Simulation summary

compound & case & theory & remark & adsorption energy (negative if bound) [eV] \\
\hline
Hf(OEt)4 adsorbed on α-cristobalite SiO2(101) with 2.4 OSiMe3 and 2.4 OH per nm² & associative (non-dissociative) adsorption at 0.61 nm⁻² & ωB97M-V//r²SCAN+rVV10 & not checked against measurements; one of several forms of this termination; counts from the monomer, though the vapour can be largely dimers & -1.18 \\